Simulation summary

Formula	Case	Theory	Breaking C–I bond length [Å]	Bond order (Mayer) of the C–I bond undergoing cleavage	Pt···C separation in the nascent bond [Å]	Mayer bond order (MBO) of the Pt–C bond being formed	Pt···I separation in the nascent bond [Å]	Mayer bond order (MBO) of the Pt–I bond being formed
the transition state of the gas-phase oxidative addition Pt(CH3)2(CO)2 + CH3CH2I → Pt(C2H5)(CH3)2I(CO)2	singlet path	ωB97X-D3(BJ)	2.60	0.62	2.65	0.30	2.77	0.40